Simulation summary

[HSE06] Mn-substituted polar orthorhombic Hf0.5Zr0.5O2 with Mn on 6.25% of cation sites and 3.12% of the O sites vacant to compensate it, stress-free, one quasi-random Hf15Zr15Mn2O62 cell (remark: not checked against measurements): calculated band gap (counting any defect levels) = 3.8 eV
[GGA-PBEsol] charge-compensated Zn-doped tetragonal ZrO2 (P42/nmc) with Zn on 3.12% of cation sites and vacancies on 1.56% of O sites, clamped to the polar phase's (001) plane at -2% biaxial strain, in its own lowest orientation, one quasi-random Zr31ZnO63 cell (remark: not checked against measurements): calculated band gap (counting any defect levels) = 3.9 eV
[HSE06 on r²SCAN+rVV10 geometries] Al- and V-codoped o-ZrO2 (Pca2₁), Al at 9.38% and V at 9.38% of the cation sublattice, stress-free, one quasi-random Zr26Al3V3O64 cell (remark: not checked against measurements; the polar phase is strongly distorted): calculated band gap (counting any defect levels) = 3.3 eV
[r²SCAN] P21/c monoclinic phase of HfO2 with Y dopants on 12.5% of cation sites and Nb co-dopants on 12.5%, stress-free, one quasi-random Hf24Y4Nb4O64 cell (remark: not checked against measurements): calculated band gap (counting any defect levels) = 3.2 eV
[HSE06 on r²SCAN+rVV10 geometries] polar orthorhombic (space group No. 29) Hf0.5Zr0.5O2 co-substituted with Y (12.5% of cation sites) and Ce (6.25% of cation sites) plus compensating O-site vacancies (3.12% of O sites), stress-free, one quasi-random Hf13Zr13Y4Ce2O62 cell (remark: not checked against measurements; the polar phase is strongly distorted; a more distorted form of the stress-free polar phase is lower): calculated band gap (counting any defect levels) = 3.9 eV
[r²SCAN+rVV10] charge-compensated Sc-doped tetragonal ZrO2 (P42/nmc) with Sc on 6.25% of cation sites and vacancies on 1.56% of O sites, clamped to the polar phase's (111) plane at -1% biaxial strain, in its own lowest orientation, one quasi-random Zr30Sc2O63 cell (remark: not checked against measurements): calculated band gap (counting any defect levels) = 4.5 eV
[HSE06] w-AlN:(Si,C) with Si substituting 2.08% of cations and C substituting 2.08% of anions, stress-free, one quasi-random Al47SiCN47 cell (remark: this method missed its lab check): calculated band gap (counting any defect levels) = 5.1 eV
[r²SCAN] polar orthorhombic Hf0.5Zr0.5O2 (space group 29) with a cation-site Sn fraction of 6.25%, (001) film at -2% biaxial strain, one quasi-random Hf15Zr15Sn2O64 cell (remark: not checked against measurements): calculated band gap (counting any defect levels) = 4.4 eV